Computed values

| formula | symmetry | theory | result |
|---|---|---|---|
| monoclinic La4GeSb2Se | P2/m | r²SCAN+rVV10 | number of 5d electrons per lanthanum atom in filled states 2.0; number of 4f electrons per lanthanum atom in filled states 0.1; mean energy of the filled lanthanum 4f states measured from the Fermi level -1.37 eV; number of 4s electrons per germanium atom in filled states 1.4; mean energy of the filled germanium 4s states measured from the Fermi level -7.21 eV; number of 4p electrons per germanium atom in filled states 3.1 |
| rhombohedral CaPd4InSn2 | R-3m | DFT (r2SCAN) | absorptive part of the interband relative permittivity at 0.5 eV 63; absorptive part of the interband relative permittivity at 0.75 eV 25; absorptive part of the interband relative permittivity at 1 eV 13; absorptive part of the interband relative permittivity at 1.25 eV 13; absorptive part of the interband relative permittivity at 1.5 eV 13; absorptive part of the interband relative permittivity at 2 eV 9.5 |
| Cu | R-3m | DFT (r2SCAN) | absorptive part of the interband relative permittivity at 3 eV 7.0; absorptive part of the interband relative permittivity at 5 eV 7.0 |
| triclinic C15H15Cl2N5OPd | P-1 | r²SCAN+rVV10 | shortest N–H distance 1.02 angstrom; shortest C–H distance 1.08 angstrom; shortest C–N distance 1.15 angstrom; shortest C–O distance 1.22 angstrom; shortest Pd–N distance 2.01 angstrom; shortest Pd–Cl distance 2.30 angstrom |
| orthorhombic NbVCr | Imma | DFT (r2SCAN) | absorptive part of the interband relative permittivity at 3 eV 21; absorptive part of the interband relative permittivity at 5 eV 13 |
| tetragonal Y5Sc4Pd4 | I4/m | DFT (r2SCAN) | modulus of rigidity (G) 19.4 GPa; Young's modulus 53.0 GPa; Poisson coefficient 0.37; D_calc 5.55 g/cm³; B 66.5 GPa; universal anisotropy factor AU 0.74 |
| tetragonal TiRuPtGa | I-4m2 | DFT (r2SCAN) | Ti-3d N(EF) per eV per Ti atom 0.37; Ru-4d N(EF) per eV per Ru atom 0.29; Pt-5d N(EF) per eV per Pt atom 0.13; Ga-4s N(EF) per eV per Ga atom 0.017; Ga-4p N(EF) per eV per Ga atom 0.14 |
| tetragonal LaAuIn6 | P4/mmm | DFT (r2SCAN) | bulk modulus K 61 GPa |
| cubic Ba2ZnTcO6 | Fm-3m | DFT (r2SCAN) | number of 5p electrons per barium atom in filled states 5.9; mean energy of the filled barium 5p states measured from the Fermi level -11.84 eV; number of 3d electrons per zinc atom in filled states 9.9; mean energy of the filled zinc 3d states measured from the Fermi level -6.02 eV; number of 4d electrons per technetium atom in filled states 4.4; mean energy of the filled technetium 4d states measured from the Fermi level -5.47 eV |
| orthorhombic PdAu5Zn6 | Cmmm | DFT (r2SCAN) | absorptive part of the interband relative permittivity at 0.5 eV 44; absorptive part of the interband relative permittivity at 0.75 eV 24; absorptive part of the interband relative permittivity at 1 eV 9.1; absorptive part of the interband relative permittivity at 1.25 eV 4.7; absorptive part of the interband relative permittivity at 1.5 eV 3.4; absorptive part of the interband relative permittivity at 2 eV 3.4 |
| tetragonal Ba2PuSbO6 | I4/m | DFT (r2SCAN) | me* (∥ ab) 5.7 m_0; effective electron mass in the c direction 1.0 m_0 |
| tetragonal Ni5ZnS | P4/mmm | DFT (r2SCAN) | absorptive part of the interband relative permittivity at 0.5 eV 32; absorptive part of the interband relative permittivity at 0.75 eV 74; absorptive part of the interband relative permittivity at 1 eV 79; absorptive part of the interband relative permittivity at 1.25 eV 59; absorptive part of the interband relative permittivity at 1.5 eV 39; absorptive part of the interband relative permittivity at 2 eV 20 |
| tetragonal BaAl4 | I4/mmm | DFT (r2SCAN) | mean imaginary part of the interband dielectric function from 800 to 2500 nm 23 |
| tetragonal LaSe2 | P4/nmm | r²SCAN+rVV10 | width of the photon-energy range with hyperbolic dispersion 1.65 eV; mean imaginary part of the interband dielectric function from 800 to 2500 nm 0.59 |
| trigonal YbMn2Sb2 | P-3m1 | r²SCAN+rVV10 | absorptive part of the interband relative permittivity at 3 eV 14; absorptive part of the interband relative permittivity at 5 eV 9.1 |
| orthorhombic ZrTeS4 | Pmn2_1 | r²SCAN+SOC | magnitude of the valence-band spin splitting 0.00 meV; magnitude of the conduction-band spin splitting 0.00 meV; k-linear conduction-band spin-splitting coefficient 0.16 eV Å |